Relaxed structures from a DFT study of interstitial O near the interface of monoclinic HfO2(001) on amorphous SiO2

They can include metastable forms and reference structures, such as a clean host or a free molecule. Learned potentials proposed many of the starting structures, and made any amorphous part.

A periodic cell (Hf100O357Si78), relaxed in HSE06:
535
Lattice="11.5873 11.5557 0 -11.3424 11.5557 0 0 0 26.6217" pbc="T T T"
O -0.965 1.825 0.103
O 0.522 4.079 0.054
O 2.876 8.643 0.085
O 7.946 8.831 0.105
O -3.524 8.857 0.116
O -8.013 11.32 0.098
O 3.456 11.319 0.093
O -0.847 13.388 0.104
O 0.656 15.632 0.053
O 3.002 20.196 0.084
O 1.175 6.735 0.207
O -5.194 15.71 0.312
O 6.258 15.703 0.307
O 1.331 18.268 0.251
O -1.828 5.29 0.543
O 0.588 9.307 0.503
O -8.566 13.85 0.514
O 2.899 13.85 0.513
O -1.706 16.841 0.534
O 0.714 20.844 0.513
O -3.89 11.817 0.627
O 7.585 11.82 0.611
O -5.991 7.015 0.744
Hf -5.782 11.412 0.69
Hf 5.697 11.408 0.663
O 5.454 7.022 0.754
Hf 3.546 6.785 0.945
Hf 3.688 18.336 0.931
Hf -1.467 9.02 0.971
Hf -1.344 20.566 0.977
Hf 0.783 2.233 1.222
Hf -3.725 4.493 1.241
Hf 0.902 13.786 1.223
Hf -3.593 16.046 1.251
Hf -2.222 12.351 1.408
Hf 9.248 12.351 1.407
Hf 4.835 14.746 1.392
Hf -6.622 14.753 1.398
Hf 0.128 5.588 1.586
Hf -9.062 10.094 1.55
Hf 2.404 10.098 1.55
Hf 0.248 17.132 1.598
Hf -4.641 7.997 1.68
Hf 6.818 7.997 1.676
O 3.612 4.908 1.76
O -10.153 11.867 1.777
O 1.315 11.87 1.779
O -3.037 14.246 1.818
O 8.428 14.248 1.808
O 3.731 16.467 1.76
O -5.62 9.73 1.887
O 5.849 9.739 1.879
O -0.837 7.357 2.003
O -0.716 18.904 2.01
O -1.343 10.694 2.396
O 10.124 10.693 2.399
O -5.877 13.007 2.37
O 5.588 13.005 2.359
O 0.907 3.777 2.543
O -3.724 6.168 2.463
O 1.024 15.326 2.547
O -3.604 17.727 2.463
O -8.186 8.349 2.562
O 3.282 8.359 2.563
O -0.645 1.747 2.738
O -2.849 8.671 2.718
O 8.614 8.67 2.72
O -0.526 13.301 2.738
O 1.673 6.273 2.823
O -7.614 10.963 2.784
O 3.845 10.962 2.789
O -5.044 15.578 2.829
O 6.419 15.578 2.823
O 1.774 17.815 2.854
O -1.132 5.123 3.236
O -7.802 14.413 3.23
O 3.659 14.41 3.224
O -1.025 16.671 3.237
O 1.242 9.738 3.264
O -3.2 12.12 3.287
O 8.264 12.118 3.28
O 1.369 21.294 3.271
O -5.581 7.583 3.488
O 5.883 7.586 3.487
Hf 2.618 4.623 3.696
Hf -1.972 6.972 3.707
Hf -6.634 9.35 3.745
Hf 4.833 9.355 3.744
Hf -11.128 11.557 3.653
Hf 0.335 11.558 3.652
Hf -4.199 13.851 3.691
Hf 7.265 13.851 3.683
Hf 2.739 16.177 3.703
Hf -1.851 18.527 3.713
Hf -7.375 12.611 4.032
Hf 4.089 12.611 4.029
Hf 1.766 7.936 4.129
Hf -2.804 10.304 4.098
Hf 8.664 10.305 4.098
Hf 1.886 19.486 4.133
Hf -0.609 3.356 4.156
Hf -5.153 5.691 4.175
Hf -0.489 14.909 4.161
Hf -5.03 17.251 4.177
O 2.054 12.349 4.411
O -9.409 12.351 4.41
O -2.613 3.046 4.503
O 4.319 5.394 4.482
O -4.816 10.04 4.453
O 6.652 10.035 4.455
O -2.491 14.598 4.512
O 4.439 16.949 4.482
O -0.241 7.567 4.562
O -0.122 19.12 4.571
O -0.924 10.56 5.044
O 10.542 10.56 5.045
O -5.484 12.879 5.038
O 5.981 12.879 5.031
O 1.304 3.644 5.102
O -3.251 5.938 5.113
O 1.424 15.199 5.104
O -3.13 17.494 5.118
O -7.826 8.256 5.158
O 3.641 8.258 5.157
O -0.312 1.473 5.336
O -7.091 10.728 5.346
O 4.378 10.728 5.348
O -0.192 13.029 5.335
O 2.066 6.083 5.414
O -2.516 8.392 5.362
O -4.741 15.342 5.388
O 6.725 15.34 5.381
O 2.189 17.637 5.426
O -2.392 19.947 5.374
O 1.361 8.981 5.914
O -3.188 11.301 5.925
O 8.279 11.305 5.921
O -7.749 13.608 5.902
O 3.715 13.609 5.897
O 1.482 20.531 5.921
O -0.969 4.385 5.957
O -5.511 6.593 6.048
O 5.954 6.604 6.048
O -0.847 15.943 5.96
Hf 1.592 1.746 6.284
Hf -2.986 4.063 6.341
Hf -0.616 8.633 6.333
Hf -5.188 10.97 6.292
Hf 6.281 10.968 6.292
Hf 1.714 13.302 6.283
Hf -2.864 15.621 6.348
Hf -0.492 20.182 6.344
Hf 3.928 6.366 6.375
Hf 4.049 17.919 6.378
Hf -8.363 9.662 6.743
Hf 3.104 9.663 6.743
Hf -1.444 11.986 6.711
Hf 10.024 11.981 6.709
Hf -6.028 14.316 6.719
Hf 5.436 14.314 6.714
Hf 0.771 5.071 6.785
Hf -3.769 7.358 6.782
Hf 0.891 16.628 6.792
Hf -3.645 18.912 6.792
O -9.333 11.452 7.039
O 2.138 11.454 7.04
O 4.368 4.545 7.147
O -4.768 9.125 7.085
O 6.716 9.132 7.103
O -2.377 13.802 7.133
O 9.086 13.796 7.125
O 4.485 16.094 7.141
O -0.153 6.864 7.224
O -0.03 18.419 7.239
O -0.59 10.287 7.642
O -0.467 21.842 7.644
O 1.65 3.362 7.713
O -5.139 12.614 7.658
O 6.327 12.612 7.654
O 1.769 14.917 7.713
O -2.899 5.663 7.761
O -7.469 7.966 7.765
O 3.999 7.966 7.766
O -2.775 17.22 7.768
O 0.101 1.297 7.948
O -6.685 10.531 7.927
O 4.785 10.525 7.93
O 0.224 12.853 7.943
O 2.448 5.923 8.039
O -2.115 8.205 8.011
O -4.324 15.191 7.996
O 7.14 15.186 7.987
O 2.57 17.477 8.044
O -1.989 19.755 8.037
O 2.005 9.308 8.5
O 8.947 11.644 8.515
O -2.511 11.656 8.516
O -7.065 13.999 8.539
O 4.397 13.991 8.532
O 2.132 20.867 8.51
O -0.31 4.719 8.613
O -0.19 16.271 8.62
O -4.797 7.049 8.677
O 6.661 7.041 8.679
Hf -5.802 8.818 8.933
Hf 5.669 8.815 8.94
Hf -10.378 11.122 8.874
Hf 1.088 11.122 8.87
Hf -3.435 13.437 8.902
Hf 8.03 13.435 8.895
Hf 3.323 4.218 8.976
Hf -1.236 6.525 9.048
Hf 3.44 15.766 8.972
Hf -1.113 18.074 9.071
Hf -2.09 9.839 9.347
Hf -6.646 12.163 9.284
Hf 4.824 12.159 9.283
Hf 0.157 2.904 9.371
Hf -4.375 5.215 9.428
Hf 2.494 7.563 9.45
Hf 9.38 9.842 9.358
Hf 0.277 14.456 9.374
Hf -4.246 16.77 9.438
Hf 2.61 19.118 9.454
O 7.394 9.54 9.73
O -4.085 9.587 9.687
O -8.641 11.831 9.663
O 2.829 11.816 9.665
O -1.832 2.458 9.854
O 0.524 7.12 9.909
O -1.71 14.002 9.871
O -6.249 16.453 9.878
O 5.209 16.451 9.857
O 0.648 18.666 9.923
O -0.208 10.141 10.199
O 6.71 12.408 10.249
O -0.085 21.698 10.201
O 2.018 3.195 10.307
O -4.765 12.417 10.255
O 2.138 14.74 10.306
O -2.51 5.404 10.385
O -7.042 7.745 10.39
O 4.428 7.745 10.391
O -2.384 16.934 10.387
O -6.338 10.242 10.506
O 5.142 10.238 10.509
O 0.585 12.554 10.536
O -4.011 14.858 10.534
O 7.458 14.857 10.527
O 0.463 1.004 10.551
O 2.833 5.615 10.639
O 2.953 17.16 10.638
O -1.785 7.953 10.685
O -1.649 19.469 10.742
O 2.117 8.853 11.095
O -2.499 10.961 11.129
O 8.974 10.96 11.135
O -7.031 13.192 11.069
O 4.442 13.186 11.064
O 2.233 20.389 11.111
O -0.219 3.88 11.244
O -0.094 15.432 11.254
O -4.762 6.114 11.489
Hf -9.024 12.774 11.53
Hf 2.441 12.773 11.521
O -4.628 17.69 11.537
Hf -2.253 3.635 11.576
Hf 4.71 5.935 11.639
Hf -4.418 10.489 11.579
Hf 7.066 10.468 11.599
Hf -2.131 15.194 11.584
Hf 4.822 17.481 11.624
Hf 0.117 8.286 11.679
Hf 0.24 19.803 11.716
Hf -0.717 11.549 11.825
Hf 10.761 11.534 11.835
Hf -5.225 13.778 11.8
Hf 6.253 13.761 11.792
Hf -7.611 9.467 11.9
Hf 3.858 9.477 11.896
Hf 1.552 4.603 12.025
Hf 1.674 16.15 12.037
Hf -3.065 7.053 12.305
O -4 8.759 12.288
O -8.453 11.14 12.336
O 3.033 11.152 12.346
O 7.528 8.776 12.385
Hf -2.927 18.607 12.409
O -6.344 15.428 12.523
O 5.132 15.412 12.494
O 1.455 6.9 12.563
O 1.585 18.422 12.572
O -0.452 9.859 12.706
O -0.326 21.391 12.709
O -1.713 13.213 12.798
O 9.762 13.217 12.781
O 2.666 14.45 12.846
O 2.532 2.902 12.851
O -4.149 12.246 12.871
O 7.332 12.236 12.869
O -2.153 4.99 13.045
O -7.466 7.71 13.002
O 3.999 7.714 12.997
O -3.731 14.641 13.041
O 7.742 14.632 13.037
O -0.993 7.102 13.089
O -6.02 10.522 13.085
O 5.464 10.509 13.079
O 0.83 12.242 13.122
O -2.009 16.521 13.079
O -10.653 12.209 13.165
O -0.848 18.629 13.187
O 3.264 5.401 13.284
O 3.407 16.947 13.276
Si 4.121 14.655 13.544
O 0.438 4.801 13.622
Si 2.701 6.899 13.585
O 4.897 13.145 13.602
O -6.57 13.168 13.604
Si -3.103 13.272 13.642
Si 8.378 13.265 13.636
Si -7.363 14.67 13.566
Si 2.834 18.438 13.594
O 0.583 16.33 13.653
Si -0.901 5.632 13.865
Si -0.765 17.135 13.938
Si -6.317 11.62 14.237
Si 5.164 11.599 14.237
O -3.399 7.035 14.287
O 1.604 9.86 14.257
O 1.714 21.377 14.284
Si 0.862 11.336 14.449
O -3.216 18.543 14.4
Si -10.646 11.282 14.48
O 2.279 7.436 15.056
O 3.958 11.006 15.096
O 10.776 11.019 15.063
O -7.552 11.089 15.088
O -0.634 11.098 15.06
O -7.493 15.04 15.092
O 4.025 15.064 15.057
O 2.409 18.961 15.068
O -3.155 13.249 15.264
O 8.34 13.229 15.256
O -2.549 9.296 15.4
O -5.206 11.806 15.38
O 6.278 11.804 15.374
O -1.1 5.506 15.456
Si 1.578 8.827 15.514
O -0.961 16.899 15.531
Si 1.736 20.356 15.555
Si -3.262 7.841 15.65
O 8.967 9.149 15.7
O -9.846 11.953 15.742
O 1.698 12.019 15.676
Si -3.077 19.23 15.833
O 0.019 8.659 15.895
Si -1.131 9.83 15.947
O 0.199 20.226 16.02
Si -0.966 21.37 16.081
Si -4.457 12.943 16.231
Si 7.037 12.934 16.226
O -4.708 7.938 16.346
Si -8.572 11.129 16.321
Si 2.909 11.13 16.299
O -5.362 14.285 16.444
O 6.146 14.286 16.423
O 6.795 7.807 16.468
Si -6.763 15.116 16.52
Si 4.757 15.13 16.481
O -8.984 9.59 16.683
O 2.393 9.624 16.679
O 4.742 5.139 16.797
O 4.924 16.706 16.765
O -2.356 7.205 16.856
Si -1.298 6.01 16.959
O -2.252 18.442 17.015
Si -1.057 17.362 17.073
O -1.253 10.301 17.469
O 3.693 14.518 17.516
O 0.353 18.017 17.523
O 0.114 6.41 17.608
O 10.344 10.44 17.557
O -7.959 11.868 17.605
O 3.535 11.871 17.575
O -7.799 14.497 17.585
O -6.846 7.681 17.679
O 4.577 7.693 17.679
O -4.123 12.329 17.686
O 7.351 12.314 17.683
Si -5.343 8.307 17.772
Si 6.093 8.293 17.819
O -5.121 9.892 17.898
O 6.359 9.876 17.901
Si 4.382 17.673 17.948
O -2.069 4.984 18.016
Si 4.184 6.136 17.952
O 2.604 5.97 18.152
O -1.314 16.208 18.224
O 2.81 17.51 18.188
Si -8.255 13.221 18.449
Si 3.225 13.249 18.376
O -1.271 3.911 18.534
Si -4.391 11.08 18.711
Si 7.073 11.076 18.719
O 1.653 13.303 18.7
O 1.527 1.703 18.841
Si 1.177 6.309 18.81
Si 1.358 17.858 18.77
Si -1.372 10.581 19.037
O -4.729 7.648 19.138
Si 10.125 10.648 19.131
O 6.652 7.674 19.22
O 5.203 17.166 19.241
O 4.967 5.645 19.275
O -2.956 10.704 19.365
O 8.517 10.713 19.381
O -0.547 11.917 19.379
O 1.296 7.699 19.599
O 10.89 11.991 19.602
O 1.419 19.215 19.618
O 4.125 13.275 19.697
Si -0.625 15.904 19.692
O 0.795 16.68 19.72
O 0.684 5.178 19.849
Si 0.533 13.015 19.836
O -7.343 13.215 19.764
O -0.698 9.39 19.902
O -5.44 11.38 19.888
O 5.989 11.391 19.872
O -0.526 20.984 19.946
Si -0.601 4.219 20.029
Si -5.242 6.41 20.045
O -0.331 14.357 20.009
Si 0.508 1.4 20.07
Si 6.138 6.406 20.074
O -3.967 16.977 20.335
O -3.996 5.462 20.381
O 1.849 10.091 20.446
Si 0.734 8.905 20.484
O -9.521 9.986 20.505
Si 0.885 20.421 20.514
O -0.144 2.782 20.55
Si -6.454 12.289 20.732
Si 4.97 12.332 20.687
O -1.543 16.406 20.93
O -1.6 4.845 21.121
O 1.327 12.524 21.181
O -10 12.375 21.333
O -5.967 6.815 21.453
O 5.466 6.801 21.502
O 3.825 11.525 21.542
O 5.973 13.266 21.525
Si -3.105 5.009 21.644
Si 2.222 11.21 21.571
O -7.52 11.407 21.608
O -5.462 13.242 21.559
Si -3.007 16.554 21.563
Si -9.11 11.06 21.66
O 0.55 8.469 22.038
O -6.104 15.727 22
O 5.368 15.752 21.983
O 0.667 19.97 22.059
O -3.575 15.138 22.173
O 7.882 15.143 22.202
Si -5.073 14.544 22.401
Si 6.377 14.552 22.388
Si 5.167 17.262 22.543
Si 5.037 5.674 22.579
O -3.046 17.735 22.694
O -3.161 6.192 22.767
O 1.733 10.586 23.007
O 3.541 5.802 23.105
O -9.594 10.421 23.084
O 3.669 17.381 23.076
Si 0.752 9.321 23.397
Si 0.911 20.791 23.429
O -5.483 5.848 23.854
O -0.68 9.813 23.939
O -5.274 14.04 23.935
O 6.173 14.023 23.912
O -5.339 17.37 23.866
Si -4.093 6.609 24.037
Si -3.949 18.147 23.993
O -0.491 21.367 23.963
O -4.365 8.172 24.283
O 7.112 8.152 24.254
O 10.267 12.237 24.33
O -1.206 12.251 24.33
O -0.225 2.972 24.418
O 1.683 4.697 24.363
O -0.083 14.526 24.416
O 1.825 16.254 24.354
O -3.178 10.405 24.49
O 8.327 10.363 24.476
Si 3.341 16.737 24.537
Si 3.201 5.167 24.563
O 1.332 8.398 24.589
O -7.804 12.974 24.594
O 3.643 12.981 24.589
O 1.434 19.832 24.613
O -0.794 5.475 24.767
Si 9.846 10.739 24.798
Si -1.651 10.759 24.794
O -0.64 17.034 24.765
Si -6.54 13.985 24.914
Si 4.915 13.985 24.899
O -7.229 15.432 24.938
O 4.247 15.441 24.91
Si 0.314 4.351 25.069
Si 0.461 15.905 25.066
Si -0.365 1.599 25.206
Si -0.244 13.158 25.209
Si -4.19 9.428 25.305
Si 7.295 9.401 25.284
O -3.196 17.574 25.312
O -3.356 6.026 25.366
O 3.444 6.214 25.708
O -5.517 10.217 25.718
O 5.974 10.206 25.697
O -10.208 12.62 25.672
O 1.251 12.614 25.682
O 3.584 17.776 25.691
Si -1.799 6.201 25.795
Si -1.657 17.752 25.785
O -1.337 7.707 26.013
Si -8.576 12.644 25.984
Si 2.886 12.643 25.984
O -1.192 19.254 26.021
Si 1.379 8.213 26.187
Si 1.504 19.737 26.213
O 9.987 10.747 26.417
O -1.489 10.758 26.411
O -6.141 13.386 26.385
O 5.318 13.382 26.369
